Simulation summary

compound & symmetry & system & method & remark & result \\
\hline
LaPtGeSi & Cmcm & - & optB88-vdW & - & DOS within ~0.2 eV of EF 0.338 states/eV per atom \\
ZnMnLa₂As₂S₂ & P-4m2, #115 & - & TM & - & magnetization M 0.00 μB/atom \\
Cr₂Ta₅ & C2/m, #12 & keeping the Ta₅Mo₂ lattice & PBEsol & - & DOS within ~0.2 eV of EF 1.077 states/eV per atom; shear modulus (VRH average) 52.83 GPa; Young's modulus (Voigt–Reuss–Hill average) 143.6 GPa; ν_VRH 0.359; aggregate compressional wave velocity VP 4.121 km s⁻¹; vt (polycrystal) 1.931 km s⁻¹ \\
Ga₅InAg & P4/mmm, #123 & +2.4% (110) biaxial strain, out-of-plane dimension fixed & PBEsol & doubtful & ΔE vs. the undeformed cell 6.170 meV per atom \\